Computed values

When yttrium diffusion by exchange with a vacancy in N3Nb4 in I4/mmm (on Nb's site, paired with a vacancy of Nb) is calculated with PBEsol on r2SCAN geometries (remark: not checked against measurements; activation energies built on it missed their lab check), the activation energy for migration within the (001) plane is 3.93 eV, the upper-bound activation energy for migration in three dimensions is 4.74 eV and the highest saddle-point energy for solute jumps, relative to the most stable solute–vacancy pair is 3.93 eV.
When migration of the rhenium interstitial in molybdenum monocarbide in P-6m2 is calculated with r²SCAN (remark: not checked against measurements), the activation energy for migration within the (001) plane is 2.38 eV, the upper-bound activation energy for migration in three dimensions is 3.56 eV, the solution energy at the highest saddle point, relative to bulk Re is 11.59 eV, the energy cost of the true interstitial over the most stable form, where it replaces a host atom on its site is 0.18 eV and the migration barrier for purely interstitial diffusion, without occupying a host lattice site is 2.20 eV.
When silver diffusion by exchange with a vacancy in hafnium monocarbide in Fm-3m (on C's site, paired with a vacancy of C) is calculated with HSE06 on r2SCAN geometries (remark: not checked against measurements; a hybrid on so coarse a k-mesh is unreliable in a metal; activation energies built on it missed their lab check), the barrier to long-range 3D migration is 3.85 eV.
When Cu migration by the interstitial mechanism in TaN in P-62m is calculated with optB86b-vdW on r2SCAN geometries (remark: not checked against measurements), the activation energy for migration in the [001] direction is 2.20 eV, the barrier to long-range 3D migration is 2.80 eV, the energy cost of the true interstitial over the most stable form, where it replaces a host atom on its site is 0.61 eV and the migration barrier for purely interstitial diffusion, without occupying a host lattice site is 1.59 eV.